Calculated properties

Compound & Space group & Case & Theory & Result \\
\hline
CdI2-type hafnium(IV) selenide & - & +1.6% strain along [11̄00], no Poisson relaxation & rev-vdW-DF2 & frequency of the lowest Γ-point optical mode (negative values denote imaginary frequencies) 86.85 1/cm \\
WTi₃Zr₂C₆ & P4/mmm & - & PET-MAD-S 1.6 (machine-learned potential) & frequency of the lowest Γ-point optical mode (negative values denote imaginary frequencies) 71.87 1/cm \\
Sc2NbZn & P4/mmm & -3.6% biaxial strain in the (100) plane, other dimensions held & PBEsol & frequency of the lowest Γ-point optical mode (negative values denote imaginary frequencies) 121.7 1/cm \\
Ni₂TaSi₂ & I4/mmm & - & LDA & frequency of the lowest Γ-point optical mode (negative values denote imaginary frequencies) 137.2 1/cm \\
Y₃SbSe₂ & Immm & - & HSE06 & frequency of the lowest Γ-point optical mode (negative values denote imaginary frequencies) 67.39 1/cm \\
CdB2GeO6 & R-3 & - & PET-OMat-S (machine-learned potential) & frequency of the lowest Γ-point optical mode (negative values denote imaginary frequencies) 127.1 1/cm; Tr(κ_L)/3 at room temperature 7.248 W m⁻¹ K⁻¹; basal-plane (⊥ c) lattice thermal conductivity at room temperature 8.113 W m⁻¹ K⁻¹; c-axis phonon thermal conductivity κ_ph at room temperature 5.517 W m⁻¹ K⁻¹; mean κ_lat of the monoisotopic crystal at room temperature 7.508 W m⁻¹ K⁻¹ \\
ordered Cd₀.₂₅Zn₀.₇₅Se₀.₅Te₀.₅ & Cm & biaxially strained by +1.2% in the (001) plane & HSE06 & frequency of the lowest Γ-point optical mode (negative values denote imaginary frequencies) 41.85 1/cm \\
SnGeO4 & I-4m2 & -1% biaxial strain in the (001) plane & r2SCAN & frequency of the lowest Γ-point optical mode (negative values denote imaginary frequencies) 163.3 1/cm; Tr(κ_L)/3 at room temperature 14.37 W m⁻¹ K⁻¹; basal-plane (⊥ c) lattice thermal conductivity at room temperature 15.58 W m⁻¹ K⁻¹; c-axis phonon thermal conductivity κ_ph at room temperature 11.95 W m⁻¹ K⁻¹; mean κ_lat of the monoisotopic crystal at room temperature 14.59 W m⁻¹ K⁻¹ \\
ThZnBr₆ & C2/m & - & rVV10 & frequency of the lowest Γ-point optical mode (negative values denote imaginary frequencies) 40.97 1/cm \\
IrB & Cmcm & - & PBEsol & frequency of the lowest Γ-point optical mode (negative values denote imaginary frequencies) -175.9 1/cm \\
Al₃AgTi₂ & Cmmm & biaxially strained by +0.75% in the (010) plane & r2SCAN & frequency of the lowest Γ-point optical mode (negative values denote imaginary frequencies) 114.1 1/cm \\
Ni₂CuAgO₄ & P6̄m2 & - & PBEsol & frequency of the lowest Γ-point optical mode (negative values denote imaginary frequencies) 48.78 1/cm \\
NbHf₂C₂ & R3̄m & - & PBEsol & frequency of the lowest Γ-point optical mode (negative values denote imaginary frequencies) 89.20 1/cm \\
YScIn2N4 & P2/m & - & PET-OMat-S+D3(BJ) (machine-learned potential) & frequency of the lowest Γ-point optical mode (negative values denote imaginary frequencies) 110.2 1/cm \\
Al₅IrLa & P4/mmm & - & PET-OMAD-S (machine-learned potential) & frequency of the lowest Γ-point optical mode (negative values denote imaginary frequencies) 115.4 1/cm \\
Ru₇Nb & Cmm2 & - & PET-OMat-S (machine-learned potential) & frequency of the lowest Γ-point optical mode (negative values denote imaginary frequencies) 110.8 1/cm \\